DFT results

Within r²SCAN on HSE06 geometries, Sc on Hf's site next to interstitial H in HfO2 in Pca21 (charge -1, spin 1/2, about C1 symmetry, nucleus: Hf with 7 O at 2.04 to 2.26 Å, 2.6 Å from the atom with the most spin) (remark: hardly checked against measurements for such a metal; this charge is never the stable one; the electron may be partly the host's own; the orbital term is left out, and may be large; the isotropic part lacks core polarization) is found to have an isotropic ¹⁷⁷Hf hyperfine coupling a of 10.4 MHz and an axial ¹⁷⁷Hf hyperfine coupling b (A∥ = a + 2b) of 8.35 MHz.

Within r²SCAN on HSE06 geometries, the F_O–Sc_Hf pair in HfZrO4 in Pc, No. 7 (polar orthorhombic phase, Hf and Zr in alternate (001) planes, charge +1, spin 1/2, on the O site with 2 Hf and 1 Zr at a mean 2.11 Å, about C1 symmetry, nucleus: Hf with 7 O at 2.02 to 2.26 Å, 3.18 Å from the atom with the most spin) (remark: a lower, rearranged state exists; the isotropic part lacks core polarization) is found to have an isotropic ¹⁷⁷Hf hyperfine coupling a of -2.17 MHz and an axial ¹⁷⁷Hf hyperfine coupling b (A∥ = a + 2b) of 0.34 MHz.